When a Fe₂Mg(10-10) slab (P6₃/mmc) (film 8.3 angstroms in thickness) is calculated with HSE12, the magnetic moment per atom is 1.87 μB/atom. When MgNi₅ (Cmmm) is calculated with PBEsol, the magnetic moment per atom is 0.32 μB/atom. When the (100) surface of Sr2MnO3F (P4/nmm) (9.5 Å film) is calculated with optB88-vdW (remark: not the ground state), the magnetic moment per atom is 0.57 μB/atom. When Ba₂Cu₃O₆Sm (P4/mmm) is calculated with MGGAC, the magnetic moment per atom is 0.36 μB/atom. We ran r2SCAN on a tetragonal CoO₆Sr₂W(100) slab (film 8.3 angstroms in thickness) (remark: not the ground state) and found that its magnetic moment per atom is 0.30 μB/atom. When CdCu₄O₈Zn (F-43m) is calculated with MN15-L, the magnetic moment per atom is 0.57 μB/atom. When MnO₄Sb (P2/c) is calculated with HLE17, the magnetic moment per atom is 0.67 μB/atom. We ran r2SCAN on a Fe₆NiPt₅(001) slab (Immm) (film 5.6 angstroms in thickness) and found that its magnetic moment per atom is 1.85 μB/atom. We ran v2-sregTM on a CrRh(110) slab (P4/mmm) (film 9.2 angstroms in thickness) and found that its magnetic moment per atom is 1.51 μB/atom. When an Al₅CoIr₄(110) slab (P4/mmm) (film 8.4 angstroms in thickness) is calculated with HSE06, the magnetic moment per atom is 0.06 μB/atom. We ran HISS on a Ba₂F₂Fe₂OSe₂(100) slab (I4/mmm) (film 4.1 angstroms in thickness) and found that its magnetic moment per atom is 0.89 μB/atom. When FeGaGe (Fddd) is calculated with r2SCAN, the magnetic moment per atom is 0.49 μB/atom.